hydroxylated monoclinic HfO2(001), with 7.6 bridging OH per nm², etch step *Hf + *OH + HF(g) + H2O(g) → *Hf-F + H2O(g) + H2O(g) (HF turning OH into H2O, with H2O as the proton's relay), 1.06 nm² cell | rev-vdW-DF2//r²SCAN+rVV10 (remark: not checked against measurements; a better way to the gas may need less) | E_des,total (both gaseous products) 1.67 eV
amorphous InGaZnO4 with 6.9 OH per nm², etch step *Zn + *OH + HF(g) + H2O(g) → *Zn-F + H2O(g) + H2O(g) (HF turning OH into H2O, with H2O as the proton's relay, with its F going to Zn), 1.16 nm² cell | RPBE//r²SCAN+rVV10 (remark: not checked against measurements; a better way to the gas may need less; one patch of a glass that a learned potential made; the surface is metastable, as it has a lower form) | E_des,total (both gaseous products) 1.36 eV
GaAs(110), with one OH on each top Ga and one H on each top As, etch step *Ga + *OH + HF(g) + H2O(g) → *Ga-F + H2O(g) + H2O(g) (HF turning OH into H2O, with H2O as the proton's relay), 1.35 nm² cell | r²SCAN+rVV10 (remark: not checked against measurements; a better way to the gas may need less; the surface is metastable, as it has a lower form) | E_des,total (both gaseous products) 1.54 eV
amorphous SiO2 with 4.1 Si-CH3 per nm², etch step (*O)2Si(CH3)2 + HF(g) + NH3(g) → (*O)2SiF(CH3) + CH4(g) + NH3(g) (HF replacing CH3, with NH3 as the proton's relay), at the Si that starts bonded to O at 1.64, O at 1.65, C at 1.84 and C at 1.85 Å, whose 1.84 Å bond breaks, 1.45 nm² cell | HSE06-D3(BJ)//r²SCAN+rVV10 with a CCSD(T) cluster correction (remark: not checked against measurements; a better way to the gas may need less; may include the release of crowding strain; one patch of a glass that a learned potential made; one site of one small amorphous model) | E(both gaseous products desorbed) − E(both adsorbed) 0.41 eV